{"compound": "hydroxyl-covered wurtzite-type ZnO(0001) bearing 5.6 bridge-bonded OH groups per square nanometer", "system": "B atom (bonded to 3 F, and to O of the surface) of intact adsorbed BF3, coverage 0.92 per nm²", "method": "r²SCAN ΔSCF on r²SCAN+rVV10 geometries", "remark": "its lab check passed, but had no case like this; the slab has an unscreened polarization field; the slab's own field lowers the top's lines by roughly 0.2 eV against the substrate's; a bond of the surface opens", "core-level B 1s binding energy (from the vacuum level of the adsorbate-free surface, calibrated to one measured line) [eV]": 197.23}
{"compound": "am-InGaZnO4 with a surface OH concentration of 6.9 per nm²", "system": "B atom (in BCl; bonded to Cl, and to 2 O of the surface) of the adsorbed product of the step O-H* + O-BCl2* → (O)2BCl* + HCl (earlier: BCl3 binds at O-H and loses Cl as HCl), coverage 0.86 per nm²", "method": "HSE06 ΔSCF on r²SCAN+rVV10 geometries", "remark": "its lab check passed, but had no case like this; one small patch, and a learned potential made the glass; the surface is metastable, as it has a lower form; the product may have lower forms", "core-level B 1s binding energy (from the vacuum level of the adsorbate-free surface, calibrated to one measured line) [eV]": 196.71}